Computed values

Calculations on Pb substituting for Sc in ScGa2AlN4 [Pm] (1 in 4) with GGA-PBEsol yield a total spin moment m_s of the cell of 0.925 μB and a highest spin magnetic moment among all atomic sites of 0.172 μB.
With LDA, we obtain for neutral titanium on the lanthanum site in Ti2LaNaO6 [R3] (40 atoms/cell) a total spin moment m_s of the cell of 1 μB and a highest spin magnetic moment among all atomic sites of 0.444 μB.
With GGA-PBEsol, we obtain for bismuth on the sulfur site in GdCsS2 [P63/mmc] (1/16 substitution) (remark: doubtful: the run may have ended in a false, metastable or unconverged electronic or spin state) a total spin moment m_s of the cell of 56.56 μB.
With r²SCAN+D4, we obtain for Zn substituting for Cu in CuF3 [P6322] (1 in 6) a total spin moment m_s of the cell of 1 μB and a highest spin magnetic moment among all atomic sites of 1.131 μB.
With r²SCAN+rVV10, we obtain for Mn substituting for Cu in Cu2Al2S3Se [C2] (1 in 8) (remark: doubtful: the moment doesn't fit the electron count, so bands are partly filled on this k-mesh) a total spin moment m_s of the cell of 4.139 μB and a highest spin magnetic moment among all atomic sites of 3.774 μB.
With GGA-PBEsol, we obtain for hydrogen on the oxygen site (6-fold site) in tetragonal HfSrO3 [I4/mcm] (1/18 substitution) (remark: doubtful: the moment doesn't fit the electron count, so bands are partly filled on this k-mesh) a total spin moment m_s of the cell of 0.671 μB and a highest spin magnetic moment among all atomic sites of 0.048 μB.
With MS1, we obtain for chromium on the zinc site in wurtzite ZnS (12.5% Cr substitution) a total spin moment m_s of the cell of 4 μB and a highest spin magnetic moment among all atomic sites of 3.579 μB.
Calculations on manganese on the iron site in Co7Fe [Fm-3m] (1/4 substitution) with r²SCAN (remark: doubtful) yield a total spin moment m_s of the cell of 62.3 μB.
Calculations on N substituting for O (site 4 of 4) in Ti3VO8 [P2/m] (1 in 32) with r²SCAN yield a total spin moment m_s of the cell of 3 μB and a highest spin magnetic moment among all atomic sites of 0.850 μB.
Calculations on gold on the platinum site (site 2 of 5) in Pt5Ti5Ge3Si2 [R3m] (20% Au substitution) with GGA-PBEsol (remark: doubtful: the moment doesn't fit the electron count, so bands are partly filled on this k-mesh) yield a total spin moment m_s of the cell of 0.706 μB and a highest spin magnetic moment among all atomic sites of 0.479 μB.
With GGA-PBEsol, we obtain for niobium on the zinc site in chalcopyrite ZnSiAs2 [I-42d] (6.25% Nb substitution) a total spin moment m_s of the cell of 1 μB and a highest spin magnetic moment among all atomic sites of 0.526 μB.
Calculations on C substituting for N in Y4AlSiNO8 [P21/c] (1 in 4) with r²SCAN yield a total spin moment m_s of the cell of 1 μB and a highest spin magnetic moment among all atomic sites of 0.423 μB.